SrZnVF<sub>6</sub> (space group P312)
functional: r2SCAN+U
electron DOS mass m<sub>de</sub>: 0.36 m0
effective density of states for electrons at T = 300 K: 5.3e+18 cm^-3
E(next same-spin CB) − E(lowest CB): 2.22 eV
exchange splitting between the conduction band minima of the two spin channels: 0.15 eV
effective hole mass for density of states calculations: 42 m0
valence-band effective DOS at 300 K: 6.9e+21 cm^-3

Mn<sub>2</sub>Ge<sub>2</sub>O<sub>7</sub> (space group C2/m)
functional: r2SCAN+U
energy separation to the next valence band of the same spin: 0.53 eV

DyNiAl<sub>4</sub> (space group Cmcm)
functional: r²SCAN
Fermi-level DOS projected onto Dy 5d orbitals (per eV per Dy atom): 0.52
Fermi-level DOS projected onto Ni 3d orbitals (per eV per Ni atom): 0.27
Fermi-level DOS projected onto Al 3p orbitals (per eV per Al atom): 0.22

C24H22Cl6N6O4Zn (space group C2)
functional: r2SCAN+rVV10
d<sub>NN</sub>(C–H): 1.08 Å
d<sub>NN</sub>(C–N): 1.31 Å
smallest carbon–carbon separation d<sub>min</sub>: 1.38 Å
d<sub>NN</sub>(C–O): 1.41 Å
d<sub>NN</sub>(C–Cl): 1.73 Å
d<sub>NN</sub>(Zn–N): 2.02 Å

Ag<sub>5</sub>Au<sub>6</sub>Zn (space group Cmmm)
functional: r²SCAN
ε′(633 nm): -16
ε<sub>2</sub> at 633 nm: 3.2

BaAg<sub>2</sub>VS<sub>4</sub> (space group I222)
functional: r²SCAN
volume per atom: 24 Å³/atom

Ba2Au4Ge3Sb (space group P-4m2)
functional: r²SCAN
g(E<sub>F</sub>): 0.46 per eV per atom

Nb<sub>2</sub>RhAu (space group P4/mmm)
functional: r²SCAN
ΔE<sub>f</sub>: -0.3 eV per atom